Simulation summary

Calculations on In0.375Al0.625P/MgS0.6875Se0.3125 on GaAs(110) with HSE06 with spin–orbit coupling yield a VBM of In$_{0.375}$Al$_{0.625}$P relative to MgS$_{0.6875}$Se$_{0.3125}$ of 1.50 eV, a computed energy gap of In$_{0.375}$Al$_{0.625}$P of 2.19 eV and a computed energy gap of MgS$_{0.6875}$Se$_{0.3125}$ of 3.99 eV.
Calculations on 1L-BiOCl contacted by Cd(10$\bar{1}$0) with r²SCAN+rVV10 yield a vacuum level shift on adding the 2D layer of 0.249 eV.
With r²SCAN, we obtain for the (131) surface of TiNb2C2 [C2/c] a work function Φ of 3.93 eV.
Calculations on Au deposited on CdZnTe$_{2}$(110) with r²SCAN with HSE06 band edges (remark: this method failed a lab check: a barrier's change between two contacts on one III–V crystal; this method failed a lab check: a barrier's change between two nitrides or other such compounds on Si or Ge) yield an electron barrier height of 0.692 eV and a hole barrier height of 0.785 eV.
With r²SCAN+rVV10, we obtain for a film of PtSe$_{2}$(0001) on K$_{2}$S(111) (remark: this method failed a lab check: work of separation) an ideal work of separation (W$_{sep}$) of 0.284 J/m2.
With r²SCAN, we obtain for GeSi$_{7}$ [P$\bar{4}$3m] a theoretical density of 2.73 g/cm3, a formation energy with respect to competing phases of 4 meV/atom and an E$_{coh}$ of 4.57 eV/atom.
With r²SCAN+rVV10, we obtain for 1L-WSi$_{2}$N$_{4}$ contacted by ZrN(100) a rigid work of separation of 0.587 J/m2, an interlayer distance of 3.01 Å, a contact work function of 2.22 eV and a vacuum level shift on adding the 2D layer of 0.621 eV.
Calculations on Sb in Ag at 800 K with r²SCAN yield a Gibbs energy of GB segregation of -0.148 eV, a segregation energy at the most favourable site of -0.431 eV and a solute misfit volume of 8.05 Å³.